Simulation summary

Sr3Hf2ZrO9 (P4/mmm) (+1.5% biaxial strain in the (001) plane) was studied in r2SCAN meta-GGA, where its calculated smallest direct gap equals 4.261 eV.
Al₄TeSe₂S (P3m1) (keeping the Ga₄TeSe₂S lattice) was studied in PBE+D3(BJ), where its calculated smallest direct gap equals 1.280 eV.
Within GGA-PBEsol, rhombohedral BaTiO₃ (ε_[0001] = -0.8%, uniaxial) is found to have a calculated smallest direct gap of 2.563 eV. Measurements on unstrained BaTiO3 (tetragonal, P4mm) find a smallest direct gap of 3.05 eV (single crystal, 298 K, from k^2 extrapolation, optical absorption edge).
ScInSi₂O₇ (C2) was studied in GGA-PBEsol, where its calculated smallest direct gap equals 3.312 eV.